Simulation summary

We ran rSCAN on Al₁₀WMo in #149 (superlattice period 1 + 1) and found that its average volume per atom is 15.1 A^3/atom. When Ir₂CoSi₂ in #164 is calculated with GGA-PBEsol, the Debye temperature derived from elastic moduli is 422.7 K. When Nb6CoRh in P-4m2 (2 + 2 superlattice) is calculated with r2SCAN-L, the density of states within about 0.4 eV of the Fermi energy is 0.952 states/eV per atom. When TiNbAl2 in P4/mmm (1 + 1 superlattice) is calculated with HSE, the density of states within about 0.4 eV of the Fermi energy is 0.452 states/eV per atom, the isotropic shear modulus μ (Hill approximation) is 81.13 GPa, the modulus of elasticity (Hill average) is 203.6 GPa, the C11 is 293.8 GPa, the C12 is 49.99 GPa and the C13 is 84.32 GPa. We ran r²SCAN on Y₁₀BC in #10 (superlattice period 1 + 1) and found that its average volume per atom is 29.1 A^3/atom. We ran M11-L on Rh2AlGa in Fm-3m (1 + 1 superlattice) and found that its density of states within about 0.4 eV of the Fermi energy is 0.487 states/eV per atom. We ran r2SCAN+SOC on Cu₃Li in #139 and found that its heat of formation is 0.00 eV/atom. We ran GGA-PBEsol on Ni₄Mn₂PtFe in #38 and found that its lattice parameter along the a axis is 4.177 angstrom, its b-axis length is 5.156 angstrom, its cell parameter along the c axis is 8.758 angstrom, its density is 10.49 g/cm^3, its nearest-neighbor distance averaged over all atoms is 2.499 angstrom and its average distance from Ni to its 12 nearest neighbors is 2.552 angstrom. When In₃Zr in #139 is calculated with r²SCAN, the lattice parameter along the a axis is 4.327 angstrom, the cell parameter along the c axis is 19.08 angstrom, the density is 8.102 g/cm^3, the nearest-neighbor distance averaged over all atoms is 3.060 angstrom and the average distance from Zr to its 12 nearest neighbors is 3.167 angstrom. We ran OFR2 on PtTeS in #156 and found that its density of states within about 0.4 eV of the Fermi energy is 0.293 states/eV per atom. We ran r2SCAN+rVV10 on GeIBr in #164 (superlattice period 4 + 4) and found that its density is 4.793 g/cm^3, its nearest-neighbor distance averaged over all atoms is 2.895 angstrom, its lattice parameter along the a axis is 4.121 angstrom, its cell parameter along the c axis is 26.33 angstrom, its average distance from I to its 3 nearest neighbors is 2.984 angstrom and its average distance from Br to its 3 nearest neighbors is 2.833 angstrom. When PdTeSe in #156 (superlattice period 1 + 1) is calculated with rVV10, the density of states within about 0.4 eV of the Fermi energy is 0.475 states/eV per atom, the isotropic shear modulus μ (Hill approximation) is 19.96 GPa, the modulus of elasticity (Hill average) is 54.03 GPa, the polycrystalline Poisson's ratio ν (Hill average) is 0.354, the speed of sound (longitudinal, polycrystalline) is 3.452 km s⁻¹ and the v_t (polycrystal) is 1.643 km s⁻¹.